Formula & Space group & System & Method & Remark & Result \\
\hline
removal of one neutral bromine atom from SiFBrI⁺ in vacuum to leave SiFI⁺ & - & - & ωB97M-V//ωB97X-D3(BJ) & not checked against measurements & energy of dissociation at 0 K 3.76 eV \\
splitting of a free SiH(OSiH$_{3}$) molecule into neutral Si(OSiH$_{3}$) and H fragments & - & - & ωB97M-V//ωB97X-D3(BJ) & not checked against measurements & 0 K bond dissociation energy 3.19 eV \\
InGaZnO$_{4}$ (amorphous) & - & H atom (neighbours In at 1.89 Å (which has 4 O), In at 1.98 Å (5 O); nearest O at 2.65 and 2.82 Å) at an O vacancy holding two H (charge 0; as two H on metals; the missing O was bonded to 2 In and 1 Zn; nearest metals In at 2.0 Å, In at 2.4 Å, Zn at 3.2 Å, Ga at 3.3 Å and Ga at 3.6 Å) & HSE06 on r2SCAN geometries & such values missed their lab check, which had only other elements; a learned potential made the glass & ²H QCC (C_Q) 0.036 MHz; η (EFG) 0.76 \\
SiH3(NiPr2) adsorbed on θ-TaN(0001), with a full layer of NH in the places of the next N & - & coverage 1.12 per nm², intact & r2SCAN+rVV10 & an idealized termination & E$_{def}$(surface) 0.01 eV; distortion energy of the adsorbate, E$_{dist}$,ads 0.00 eV; E$_{int}$ between the deformed adsorbate and surface -0.66 eV; non-local dispersion part of the adsorption energy -0.52 eV \\
H-terminated Si(001)-(2×1) & - & reaction SnH4(g) + H* → SnH3* + H2(g) (exchange with a surface group; the two bonds swap partners) at a surface Ge atom next to Si, lateral cell area of 2.36 nm² & transition-state theory on RPBE//r2SCAN+rVV10 & not checked against measurements & log10(rate/s⁻¹) per free site from the gas at 1 Torr, 400 °C -11.8; log10(rate/s⁻¹) per free site from the gas at 1 Torr, 600 °C -8.3; log10(rate/s⁻¹) per free site from the gas at 1 Torr, 800 °C -6.1; log10(rate/s⁻¹) per free site from the gas at 1 Torr, 1000 °C -4.6 \\
unsupported 8-cation-layer (011) slab cleaved from ferroelectric o-ZrO$_{2}$ (Pca21) & - & c as the polar axis, uptake of 1 HCl per surface in a 38 Å² cell & one-shot HSE06 on r2SCAN+rVV10 orbitals and geometries & not checked against measurements & parent-crystal ΔE vs. bulk monoclinic (P21/c) 62.4 meV per cation \\
a-HfO$_{2}$ (6.7 F/nm²) & - & - & PBEsol ΔSCF on r2SCAN+rVV10 geometries & its lab check passed, but had no case like this; one small patch, and a learned potential made the glass; the surface is metastable, as it has a lower form; its calibration, in a metal, may not carry over & interior Hf 4f7/2 XPS peak position (ca. 7 Å deep) on a vacuum-referenced binding-energy scale calibrated with one measured line 21.55 eV \\
gaseous SiFBrI2 & - & name: bromofluorodiiodosilane & ωB97X-D3(BJ) & - & distance between the silicon and fluorine atoms 1.587 Å; distance between the silicon and bromine atoms 2.182 Å; distance from central Si to ligand I 2.387 Å; Br-Si-F bond angle 108 °; smallest angle subtended at silicon by its bromine and iodine neighbours 110 °; maximum Br-Si-I angle 111 ° \\
Cu in place of one Si atom 5.4 Å below the Sc-terminated ScSi(010) surface & - & axes c < a < b & BEEF-vdW on rescaled rev-vdW-DF2 geometries & the same calculation in rev-vdW-DF2 missed its lab check on pure metals; run without spin, though it may be magnetic & formation energy of substitutional Cu on the Si site (referenced to the elemental solids) 1.27 eV \\
amorphous Ta2O5 with 4.7 OH per nm² & - & reaction Ru(tmm)(CO)3 → Ru(tmm)(CO)2* + CO (Ru(tmm)(CO)3 = tricarbonyl(trimethylenemethane)ruthenium) at a full inhibitor layer of acetylacetone (enol) (bound by Hacac + OH* → C5H7O2* + H2O; 3.1 per nm²), less one molecule per cell,, 1.27 nm² cell, gas at 10 Pa & transition-state theory on HSE06-D3(BJ)//r2SCAN+rVV10 & not checked against measurements; an unconfirmed saddle; one patch of a glass that a learned potential made; the slab has a lower form; with estimated vibrations & E$_{a}$(from adsorbed state, 250 °C) in the Arrhenius rate law 1.65 eV; log10(k/s⁻¹) from the adsorbed state at 250 °C -1.7; common logarithm of the rate coefficient for the reverse process (per second) at 250 °C 10.6; log10 of the reactive sticking probability at 250 °C -11.2 \\
Ba-doped m-ZrO$_{2}$ (P21/c), 3.12 cat% Ba, with 1.56% compensating O vacancies & - & Zr$_{31}$BaO$_{63}$ SQS supercell, one configuration, matched to the polar phase's (111) plane at +3% biaxial strain, own lowest-energy orientation & r2SCAN+rVV10 & - & Ba effective coordination number 6.2; mean bond length around Ba 2.586 Å; Zr effective coordination number 6.6; mean bond length around Zr 2.142 Å; O effective coordination number 3.3; mean bond length around O 2.142 Å \\
amorphous ZrO2 on amorphous Al2O3 & - & O atom (bonded to 4 Zr at 2.10 to 2.43 Å; 1.1 Å into the amorphous ZrO2 from the interface) in a stack & HSE06 ΔSCF & atoms' shifts narrowly missed their lab check; one small model of the interface & O 1s CLS vs. mean BE inside a-ZrO$_{2}$ 0.61 eV \\
4H-silicon carbide & - & chlorine-silicon pair (Cl$_{C}$–Si$_{C}$), 4H structure, net charge +1, Cs-symmetric geometry & DFT (r2SCAN) & the structure may be metastable in r2SCAN & mean Si–Si distance (defect Si to 4 neighbours) 2.141 Å; total spin magnetic moment 0 μB \\
hydrogen interstitial near the interface between orthorhombic Hf$_{0.5}$Zr$_{0.5}$O$_{2}$(100) and amorphous SiO$_{2}$ & - & 4.0 Å into the orthorhombic Hf0.5Zr0.5O2 from interface 2, bonded to 1 O at charge +1, bonded to 2 Hf + 1 Zr at charge -1 & hybrid DFT (HSE06) & one site in one model; this method missed its lab check & ε(+1/-1) above the valence band of orthorhombic-phase Hf$_{0.5}$Zr$_{0.5}$O$_{2}$ 3.95 eV; transition level below conduction band of orthorhombic Hf0.5Zr0.5O2 (+1/-1) 1.61 eV; (+1/-1) charge transition level above the a-SiO$_{2}$ VBM 4.35 eV; (+1/-1) charge transition level below the CBM of amorphous SiO$_{2}$ 3.12 eV \\
surface decomposition of Ni(CH$_{2}$CHCH)* to Ni* + CH$_{2}$CHCH* over Ni(111) & - & - & harmonic transition-state theory on r2SCAN+rVV10//rev-vdW-DF2 & the same calculation in rev-vdW-DF2 missed its lab check on barriers & lg(k$_{fwd}$/s⁻¹) at 200 °C 9.5; lg(k$_{fwd}$/s⁻¹) at 300 °C 10.0; lg(k$_{fwd}$/s⁻¹) at 400 °C 10.4; log₁₀(k_−1/s⁻¹), reverse step, per site with θ = 1 for each reacting adsorbate, T = 300 °C 11.2 \\
Cu & Fm-3m & cleavage through a sheet of Mo on Cu sites in the (111) plane, 4.52 Mo per nm² or 1 per 4 primitive cells of the plane, neutral cell, cut between atomic planes 2.06 Å apart, with Mo in the crystal before cleaving & DFT (r2SCAN) & - & net Bader charge of molybdenum 0.52 e; shortest Mo-Cu interatomic distance 2.527 Å; atomic magnetic moment of molybdenum 1.23 μB; sheet-normal dilatation 0.16 Å \\
reaction Al(N(CH3)2)2(EtCp)* → Al(N(CH3)2)(EtCp)* + N(CH3)2* on Al/Co-terminated CoAl(110) & - & - & optB88-vdW//rev-vdW-DF2 & this method puts whole depositions too far uphill & ΔE of reaction with adsorbates at infinite separation 0.08 eV \\
ordered Hf$_{0.5}$Zr$_{0.5}$O$_{2}$ & #4 & interstitial fluorine (F$_{i}$), alloy with ordered site occupancies & DFT (r2SCAN) & the spin is unsure; a lower state may be missing & N$_{unpaired}$ (q = -1) 0.0 \\
interstitial H in amorphous In-Ga-Zn oxide (In:Ga:Zn = 1:2:1) & - & charge -1, as a hydroxyl whose O is bonded to Ga at 1.85 Å, In at 2.13 Å, with the next O 1.59 Å from H & DFT (r2SCAN) & a learned potential made the glass; this method's wavenumbers just missed their lab check & harmonic O–H bond-stretching wavenumber 3001 cm^-1; O–H bond length 0.999 Å; Bader charge of the hydrogen atom 0.64 e \\
the gas-phase reaction SiMe(NMe2)3 + H2O → Si(NMe2)3(OH) + CH4 & - & - & transition-state theory on ωB97M(2)//PBE0-D3(BJ) & not checked against measurements; the barrier from the reactants' complex may be much higher & log10 of the reaction frequency per molecule (s⁻¹) in 100 Pa of co-reactant at 200 °C -21.4; log10 of the reaction frequency per molecule (s⁻¹) in 100 Pa of co-reactant at 300 °C -17.4; log10 of the reaction frequency per molecule (s⁻¹) in 100 Pa of co-reactant at 400 °C -14.5 \\
regular Si-N bond near the interface of nitrided SiO2 on the polar faces of 4H-SiC & - & 0.3 Å into the amorphous SiO2 from interface 1, the Si face, (0001), of 4H-SiC against nitrided SiO2, total charge 0, reaction: Si-N + H2 → Si-H + H-N & HISS & one path at one site in one model; more than one step, with one saddle converged; not checked against measurements & TS energy referenced to the separated reactants, neutral site and gas-phase H$_{2}$ 2.59 eV \\
Langmuir–Hinshelwood step cyclo[C(CCH)CCHCHCH](a) + O(a) → cyclo[C(CCH)CCCHCH](a) + OH(a) over Ir(211) & - & - & r2SCAN+rVV10//rev-vdW-DF2 & the same calculation in rev-vdW-DF2 missed its lab check; the barrier may be too low, as DFT didn't follow the whole path & ΔE‡ from the separately adsorbed reactants 1.94 eV \\
a-MoO$_{3}$ with 4.1 OH/nm² (Mo native oxide model) & - & reaction SiMe2(NMe2)2 → SiC6H18N2(H)* (in which the surface's O-H bond parts, with what it took from the surface in brackets; SiMe2(NMe2)2 = bis(dimethylamino)dimethylsilane), at a gas pressure of 10 Pa, in a 1.46 nm² simulation cell & transition-state theory on r2SCAN+rVV10 & this method missed its lab check on sticking probabilities; an electron probably moves on adsorption; no saddle was found; one patch of a glass that a learned potential made; the adsorbed molecule is an ion; the product can fall back, so it assumes a further step that takes 1 s & log10 of the site-normalized net reaction rate in s⁻¹ at 150 °C, with competing channels neglected 3.6; log10 of the site-normalized net reaction rate in s⁻¹ at 250 °C, with competing channels neglected 0.2; log10 of the site-normalized net reaction rate in s⁻¹ at 350 °C, with competing channels neglected -2.2; log10 of the site-normalized net reaction rate in s⁻¹ at 450 °C, with competing channels neglected -3.9 \\
gaseous CF3CH=CHCF3 & - & name: (E)-1,1,1,4,4,4-hexafluoro-2-butene & PBE0-D3(BJ)//ωB97X-D3(BJ) & this method's mean absolute error is over its lab check's limit & adiabatic electron affinity E$_{ea}$ 0.58 eV \\
reaction in water from reactants Si(CH$_{3}$)(OSiH$_{3}$)$_{3}$ and H$_{3}$PO$_{4}$ to products CH$_{4}$ and Si(OSiH$_{3}$)$_{3}$(OP(O)(OH)$_{2}$) & - & 1 M in pure H2O, no dissociation, no explicit solvent waters & ωB97M-V/C-PCM//B3LYP-D4 & checked against only a few measurements & reaction Gibbs energy Δ$_{r}$G at 25 °C -92.3 kJ mol⁻¹ \\
reaction RhCl(CO)2(g) + Al(CH3)3(g) → Rh(s) + Al(CH3)2Cl(g) + 2 CO(g) + CH3(g) & - & - & ωB97M(2) with measured sublimation enthalpies & the same calculation in ωB97M-V missed its lab check & heat of reaction at 298 K (ΔH) 0.26 eV \\
Be-doped rock-salt MgO (1 Be replacing Mg in 16 formula units) & - & (111) film at -2% biaxial strain, space group Cm, pseudocubic axes a ≤ b ≤ c & DFT (LDA) & the same calculation in r2SCAN+rVV10 missed its lab check; r2SCAN+rVV10 missed a lab check of how strain shifts anatase's soft mode & wavenumber of the soft transverse optical phonon polarised along a 475 cm^-1; ω$_{soft}$ (E ∥ b) 475 cm^-1; soft-mode frequency along the c axis 390 cm^-1; soft-mode fraction of the ionic dielectric constant along a 0.18; b-axis soft-mode contribution normalized to the b-axis ionic dielectric constant 0.18; soft-mode fraction of the ionic dielectric tensor component ε$_{ion}$,cc 0.15 \\
aqueous oxidation of the Si-H bond of Si(SiH3)(CH3)(OH)-H (a cluster model of silicon with carbon) by H2O2 & - & 3 additional explicit water molecules, 1 M etchant, stepwise oxidation & ωB97M-V/C-PCM//B3LYP-D4 & this method missed its lab check & ΔG‡ at 25 °C (maximum rise in G from the reactants or any prior minimum) 121.0 kJ mol⁻¹; log10(k$_{Eyring}$/s⁻¹) per bond at 25 °C with 1 mol/L etchant -8.4 \\
clean Ru(0001) & - & reaction RuCpEt(CO)2 → C9H9O2Ru* + H* (by C-H scission; RuCpEt(CO)2 = dicarbonyl(cyclopentadienyl)(ethyl)ruthenium) at a full inhibitor layer of aniline (bound by aniline → C6H6N* + ½ H2; 1.9 per nm²), at a gas pressure of 10 Pa, in a 1.57 nm² simulation cell & transition-state theory on optB88-vdW//r2SCAN+rVV10 & not checked against measurements; a higher saddle may lie on the way; an unconfirmed saddle; with estimated vibrations & E$_{a}$(from adsorbed state, 250 °C) in the Arrhenius rate law 0.51 eV; log10(k/s⁻¹) from the adsorbed state at 250 °C 8.1; common logarithm of the rate coefficient for the reverse process (per second) at 250 °C 7.1; log10 of the reactive sticking probability at 250 °C 0.0 \\
wurtzite Zn0.67Mg0.33O with Al on 8.33% of the cation sites and compensating vacancies on 4.17% of the cation sites & - & stress-free, one quasi-random Zn26Mg16Al4O48 cell & DFT-PBEsol & not checked against measurements & longitudinal acoustic velocity along c (open circuit) 6.38 km/s \\
(2×1) reconstruction of clean Si(001) & - & band of the Ge-P stretch of PH2 bonded to Ge (one mode per cell) at the reacting site after the step PH3(g) → PH2* + H* (at the two atoms of one dimer (bare Ge and bare Ge)), A$_{cell}$ = 2.4 nm² & rev-vdW-DF2 & the product may have lower forms & average bond length for the stretching mode 2.357 Å \\
the gas-phase reaction Ti(NMe2)3(OMe) → TiH(NMe2)3 + HCHO & - & - & transition-state theory on PBE0-D3(BJ) & not checked against measurements; the saddle lies below the separated products & log10(k∞/s⁻¹) at 200 °C -15.1; log10(k∞/s⁻¹) at 300 °C -10.3; log10(k∞/s⁻¹) at 400 °C -6.8 \\